formula & space group & system & theory & result & observed \\
\hline
ZnCo$_{2}$MnO$_{4}$ & I$\bar{4}$2m, no. 121 & - & r2SCAN+U, by a search for non-collinear orders & M$_{tot}$ (noncollinear) 1.00 μB per formula unit & - \\
CuCoO$_{2}$ & P$\bar{1}$, no. 2 & - & r2SCAN+U & maximum local magnetic moment 2.77 μ_B; μ_0M_s 0.08 T; E(lowest non-FM order) − E(FM) -40 meV per magnetic atom & - \\
BiSb$_{2}$S$_{5}$ & C2/m, no. 12 & - & r2SCAN+rVV10 & V/N 25.5 A^3/atom & - \\
Ba$_{4}$Ti$_{3}$V(BO$_{3}$)$_{8}$ & R$\bar{3}$c, no. 167 & - & r2SCAN+rVV10 & enthalpy of formation -3.04 eV atom⁻¹ & - \\
Fe2TiSb & Fm-3m & double counting: fixed, bands: r2scan, kelvin: 600 & r2SCAN+DMFT at 600 K with a fixed double counting, paramagnetic & PM-state E$_{gap}$ (DMFT) 0.0 eV; DMFT long-time local moment along one axis in the paramagnetic state, maximum over sites 0.79 μ_B; max. local √⟨m_z²⟩ (DMFT) 1.78 μ_B & - \\
IrWSe5 & P-1 & - & r2SCAN+rVV10 & enthalpy of formation -0.40 eV atom⁻¹ & - \\
GeMoSe5 & P-1 & - & r2SCAN+rVV10 & calculated minimum direct band gap 1.33 eV & - \\
Nb$_{2}$Fe$_{3}$Zn & P6$_{3}$/mmc, no. 194 & - & r2SCAN+rVV10 & calculated electronic band gap 0.00 eV & - \\
BeB$_{2}$N$_{2}$ & R$\bar{3}$m, no. 166 & - & r²SCAN & V/N 6.1 A^3/atom & - \\
Cu5MnSc6O13 & P-6m2 & - & r2SCAN+U & shear modulus μ 46 GPa; Young's modulus 127 GPa & - \\
Mn$_{2}$Zn$_{2}$C & P$\bar{3}$m1, no. 164 & - & r²SCAN & shear modulus μ 87 GPa; Young's modulus 214 GPa & - \\
Li$_{2}$NbF$_{6}$ & P$\bar{3}$1m, no. 162 & - & r²SCAN & calculated density 3.79 g/cm3; E$_{hull}$ (compound itself excluded from the hull) 2 meV atom⁻¹; cohesive energy per atom 4.91 eV atom⁻¹ & - \\
thiospinel CuV$_{2}$S$_{4}$ & - & double counting: fixed, kelvin: 600 & PBEsol+DMFT at 600 K with a fixed double counting, paramagnetic & PM-state E$_{gap}$ (DMFT) 0.0 eV; DMFT mass renormalization 2.40; γ$_{DMFT}$ per f.u. 30.6 mJ/(mol K²); DMFT long-time local moment along one axis in the paramagnetic state, maximum over sites 1.30 μ_B; max. local √⟨m_z²⟩ (DMFT) 2.14 μ_B & CuV2S4 (spinel, Fd-3m): band gap 0 eV (a metal, no gap) \\
SrCo$_{2}$Rh$_{3}$ & P6/mmm, no. 191 & - & r²SCAN & maximum local magnetic moment 2.16 μ_B; μ_0M_s 0.00 T; absolute spin polarisation at the Fermi level 0.00 %; E(lowest non-FM order) − E(FM) -5 meV per magnetic atom & - \\
TlRuO4 & P42/mmc & - & r²SCAN & calculated density 7.15 g/cm3; E$_{hull}$ (compound itself excluded from the hull) 124 meV atom⁻¹; cohesive energy per atom 4.12 eV atom⁻¹; density of states at the Fermi level 0.24 per eV per atom & - \\
FePdP & Pnma & double counting: fixed, bands: r2scan, kelvin: 600 & r2SCAN+DMFT at 600 K with a fixed double counting, paramagnetic & PM-state E$_{gap}$ (DMFT) 0.0 eV; DMFT long-time local moment along one axis in the paramagnetic state, maximum over sites 0.60 μ_B; max. local √⟨m_z²⟩ (DMFT) 1.77 μ_B & - \\